Crystal & Space group & Theory & Elastic constant C44 [GPa] & Poisson's ratio (Hill average) & Longitudinal speed of sound in a polycrystal [km/s] & Transverse speed of sound in a polycrystal [km/s] & Elastic Debye temperature [K] \\
\hline
Ba2ZrSnO6 & P4/mmm, tetragonal & rigid-ion Morse (force field) & 89.48 & 0.252 & 6.692 & 3.851 & 523.0 \\
BaZn4GeSi2 & P4/mmm & PET-OMat-S (machine-learned potential) & 48.71 & 0.232 & 4.511 & 2.665 & 324.0 \\
chalcopyrite BeGeN2 & - & PET-OMat-S (machine-learned potential) & 183.9 & 0.207 & 8.805 & 5.354 & 833.9 \\
CaLa2InS & P4/mmm & SevenNet-0 (machine-learned potential) & 10.54 & 0.348 & 4.093 & 1.976 & 208.0 \\